First-principles data

| Crystal | Symmetry | Case | Theory | Result |
|---|---|---|---|---|
| TiHf2SiO8 | I-4m2 | - | DD-r2SCANH | calculated minimum direct band gap 6.540 eV |
| Ga2Ir2YMg | P-3m1 | -1% equibiaxial strain in (0001) | r2SCAN+D3(BJ)-ATM+SOC | calculated VBM–CBM gap 0.00 eV |
| Al3GaIn2As6 | P3m1 | - | r²SCAN | ΔE_f -0.49 eV/atom |
| Ag8VNb | Cmmm | - | r²SCAN | N(E) within ~0.2 eV of E_F 0.601 states/eV per atom |
| Al2Cu2ZrY | P-6m2 | - | SOGGA11 | calculated VBM–CBM gap 0.00 eV |
| Cs2Mg2PBi | P4mm | - | PET-MAD-S 1.6 (machine-learned potential) | B_0 19 GPa |
| HfTiSe2Te2 | Pm | - | vdW-DF-C09 | cell volume per atom 24.9 Å³ per atom |
| Cd8S6TeSe | Pm | - | r2SCAN0+SOC | calculated minimum direct band gap 2.743 eV |